Computed values

formula  space group  system  method  remark  result
D023 zirconium trialuminide  -  orientation-averaged, single crystal, fully diffuse surfaces, D0₂₃ structure  PBEsol + a Boltzmann size-effect model  not checked against measurements; its bulk resistivity comes from a calculation that missed its lab check  electrical resistivity as a 5 nm thin film at 295 K 30.0 μΩ-cm; electrical resistivity as a 10 nm thin film at 295 K 21.0 μΩ-cm; electrical resistivity as a 20 nm thin film at 295 K 15.9 μΩ-cm; electrical resistivity as a 50 nm thin film at 295 K 12.7 μΩ-cm
gaseous PtI2  -  name: platinum diiodide  r²SCAN-D4//ωB97X-D3(BJ)  not checked against measurements; probably a little low, as the bonds to iodine come out too short  vertical electron affinity 3.13 eV; vertical detachment energy of the anion 3.29 eV
bare C54-TiSi2(001)  -  surface Ti atom (bonded to 8 Si, and to Cl and Ti of the adsorbate; level with the adsorbate-free surface's top heavy atom; one of 2 alike) beside reacted TiCl4 (split into Cl3Ti (on Si and Ti) and Cl (on Ti)), coverage 0.64 per nm²  PBEsol ΔSCF on r²SCAN+rVV10 geometries  its lab check passed, but had no case like this; the thin slab distorts; the surface is metastable, as it has a lower form; other products may be lower  Ti 2p3/2 binding energy shift relative to the substrate peak 0.58 eV
a-InGaO (In:Ga = 2:1)  -  Ga atom (bonded to 5 O at 1.87 to 1.96 Å), quenched structure 1, no defects  r²SCAN with semicore states  such values missed their lab check; a learned potential made the glass  ⁷¹Ga quadrupole coupling C_Q (eQV_zz/h) 13.8 MHz
product complex (PC) for the abstraction MoF₆(g) + H(g) → MoF₅(g) + HF(g)  -  S = 1/2  PW6B95-D3(BJ)//ωB97X-D3(BJ)  not checked against measurements  enthalpy at 298 K with respect to the infinitely separated reactants -240.6 kJ mol⁻¹
SiO2 on Si(001) (model 3)  -  Si dangling bond (backed by three Si, a centre of the Pb family) with added H near the interface, 0.9 Å into the Si from interface 1  HISS  one site in one model; a lower structure may be missing; the same calculation in HSE06 missed its lab check  energy of passivation with H₂ molecules as the source or sink of atoms (E_F midway between the Si VBM and CBM, negative if exothermic) -1.24 eV
fluorinated α-Al₂O₃(0001) with 10.2 F/nm²  -  ligand transfer F* + AlCl(CH3)2 → Cl* + AlF(CH3)2, which hands Cl to a top Al atom (originally bonded to 2 O and 2 F), surface area of 1.37 nm² per cell  HSE06-D3(BJ)//r²SCAN+rVV10  not checked against measurements; the starting site has a lower form  adsorption energy of the unreacted molecule (negative = exothermic) -1.78 eV; energy of reaction between the separated reactants and the separated products -0.06 eV; energy change from the separated reactants to the products as adsorbed, desorption not included -2.00 eV; E_des(product) 1.94 eV
a-SiCN:H (39 at.% H, Si₃₆N₂₂C₂₈H₅₄)  -  reaction Si-H + HCl → Si-Cl + H2 of one molecule with one Si-H bond, at one 1.5 Å bond picked for a low product, with the attacked Si bonded to 1 H, 1 N and 2 C, and the leaving H to 1 Si, at the transition state  r²SCAN+rVV10  the glass is a bond-switching model  Bader charge on Si at the site of attack 2.78 e; Bader charge of the leaving hydrogen -0.28 e; net atomic charge of the molecule's Cl from Bader analysis -0.70 e; transferred-H Bader charge 0.19 e
Y_Mo–V_S complex in free-standing monolayer 2H-MoS₂  -  -  HSE06 hybrid DFT  the spin is unsure; may be a broken-symmetry spin state; such sites, shapes and spins missed their lab check  spin magnetic moment per supercell, charge state +1 0.0 Bohr magnetons
B_1 on Ir(111)  -  -  r²SCAN+rVV10  not checked against measurements  E_ad, free-atom reference (negative for exothermic adsorption) -6.656 eV
gas-phase ion-pair formation e⁻ + tmeda → (CH3)2NCHCH2N(CH3)2⁺ + H⁻ + e⁻  -  parent molecule: tetramethylethylenediamine  ωB97M-V//ωB97X-D3(BJ)  not checked against measurements  0 K thermochemical limit for the reaction 8.12 eV
Al3Nb  I4/mmm  Nb on Al's site, the 2b Al site, D022 structure  LAK + defect scattering theory  not checked against measurements; only the initial slope, as a whole at.% may add far less; may not be converged with the cell's size  average residual resistivity per at.% over crystal directions, dilute limit 122 μΩ cm per at.%
interstitial H in the HfO₂/Si(001) interface region  -  0.9 Å into the Si from interface 1, the upper (001) face of Si against HfO2, bonded to 1 O at charge +1, bonded to 1 Si at charge -1  HSE06 hybrid DFT  one site in one model; its depth differs with its charge; this method missed its lab check  E(+1/-1) − E_V, with E_V of Si 0.71 eV; E_C − E_t (+1/-1, Si) 0.41 eV; (+1/-1) charge transition level above the VBM of amorphous HfO₂ 2.90 eV; trap depth below the conduction band of amorphous HfO₂, +1/-1 transition 2.66 eV
HfO₂(1̄11) (monoclinic, hydroxylated, 2.3 terminal OH nm⁻² + 2.3 bridging OH nm⁻²)  -  O atom (bonded to S, and to Hf of the surface; one of 2 alike) of intact adsorbed MeSO3H, surface coverage 0.76 nm⁻²  HSE06 ΔSCF on r²SCAN+rVV10 geometries  its lab check passed, but had no case like this; at best metastable, as a reacted form is lower  O 1s core-electron binding energy (CEBE) from the adsorbate-free substrate's vacuum level on a scale anchored to one measured line 538.47 eV; O 1s binding energy shift relative to the substrate peak 3.28 eV
CH2NCH2CH2N adsorbed on Al/Ni-terminated NiAl(110)  -  -  RPBE//rev-vdW-DF2  the same calculation in rev-vdW-DF2 missed its lab check  formation energy relative to CH₄(g), NH₃(g) and H₂(g) 5.21 eV
SiO₂ (amorphous, surface OH: 4.1 nm⁻²)  -  band of the O-H stretch of hydrogen-bonded OH bonded to Si (the higher in wavenumber of 2 such; one mode per cell) at the reacting site after the step O-H* + O-Hf(C5H5)(NMe2)2* → (O)2Hf(C5H5)(NMe2)* + HNMe2 (earlier: HfCp(NMe2)3 binds at O-H and loses NMe2 as HNMe2), in-plane cell area of 1.5 nm²  rev-vdW-DF2  not checked against measurements; one small patch, and a learned potential made the glass; the product may have lower forms  IR intensity per cell with the field normal to the surface 19 km/mol
RuAl  Pm-3m  step along [010] on the Al-ended (100) surface, unreconstructed, one layer high, from the vicinal (301) surface with terraces 8.9 Å wide, second lowest-energy edge termination in PBEsol at midway chemical potentials, whose least coordinated atom is Al with 8 neighbours, with 0.5 fewer Al atoms per period than the crystal and its terraces would have  RPBE on rescaled PBEsol geometries  the same calculation in r2SCAN+rVV10 missed its lab check  E_step per period (μ halfway between the pure-element limits) 960 meV; step energy per unit length at chemical potentials midway between the pure-element limits 317.9 meV/Å; ledge energy per edge period in equilibrium with a pure ruthenium reservoir 645 meV; ledge energy per edge period in equilibrium with a pure aluminum reservoir 1275 meV
amorphous Ta₂O₅ with 4.7 OH per 100 Å² of surface  -  HfCl4 adsorbed on a full inhibitor layer of ethanol (bound by EtOH + OH* → C2H5O* + H2O; 4.7 per nm²), less one molecule per cell,, A = 1.27 nm², P = 10 Pa  transition-state theory on HSE06-D3(BJ)//r²SCAN+rVV10  not checked against measurements; one patch of a glass that a learned potential made; the slab has a lower form; with estimated vibrations  log10 of the equilibrium fractional coverage of the molecular (non-dissociated) precursor state at 250 °C, ignoring its reactions -0.2
pristine TiN(100)  -  ordered monolayer of the carboxylic acid C3H6O2 (R-COOH → RCOO* + ½ H2, R = ethyl), grafting density 3.74 molecules/nm², 1 per simulation cell  r²SCAN+rVV10 on rev-vdW-DF2 geometries  not checked against measurements  reaction energy per molecule relative to the uncoated surface and gas-phase molecules (negative = favorable) -2.62 eV; work function of the unfunctionalized surface 2.80 eV
HfCl₄⁻ + H₂O channel of dissociative attachment to HfCl₄(OH₂) in the gas phase  -  -  B2GP-PLYP-D3(BJ)//ωB97X-D3(BJ)  not checked against measurements  0 K thermochemical limit for the reaction -0.43 eV
gas-phase reaction Ru(chd)(CO)2 + SiH3OH → RuH(OSiH3)(chd)(CO)2  -  second reactant: a molecular model of a lone silanol, in its smallest model; surface modeled: silica; chd: 1,3-cyclohexadiene  transition-state theory with Eckart tunneling on r²SCAN-D4//ωB97X-D3(BJ)  not checked against measurements  log₁₀ of the rate coefficient in cm³ molecule⁻¹ s⁻¹ at 100 °C in the high-pressure limit -24.7; log₁₀ of the rate coefficient in cm³ molecule⁻¹ s⁻¹ at 200 °C in the high-pressure limit -22.8; log₁₀ of the rate coefficient in cm³ molecule⁻¹ s⁻¹ at 300 °C in the high-pressure limit -21.5; log₁₀ of the rate coefficient in cm³ molecule⁻¹ s⁻¹ at 400 °C in the high-pressure limit -20.5
the aqueous cleavage of the Sn-O bond of Sn(CH3)(OH)2-OSn(OH)2CH3 (a cluster model of a tin-oxo resist) by water (helped by NH3)  -  3 further explicit waters, etchant at 1 mol/L, hydrolysis  LC-ωPBE-D3(BJ)/SMD//B3LYP-D4  this method missed its lab check; the change with temperature is unreliable; rough, as its top isn't a saddle; the metal has fewer neighbors than in many solids, so may react far more easily than its film; the metal may hold too few waters; ωB97M-V's barriers on metals are below measured ones; forms with a further bridge, which can be much lower, were left out  lg(k/s⁻¹) per bond from Eyring theory at 80 °C and c(etchant) = 1 mol/L 9.6
an interstitial O2 molecule in amorphous InGaZnO4 of low density (4.75 g/cm³)  -  at a site beside a void where it rests at charge 0 as a triplet O2 molecule, with O bonded to no metal, and O bonded to no metal  r2SCAN meta-GGA  a learned potential made the glass; not checked against measurements, and a related check on crystals missed; one site in one model; in a larger cell the conduction band may take its electrons; includes a lasting rearrangement of the glass  effective correlation energy U 0.75 eV
unsupported 6-cation-layer (100) slab cleaved from ferroelectric o-Hf₀.₅Zr₀.₅O₂ (Pca21)  -  polar axis along c, alternating Hf/Zr layers, 2 extra O per 26 Å² on each face, bound as peroxide  r²SCAN+rVV10  not checked against measurements; rough  triplet energy relative to the singlet 3.3 eV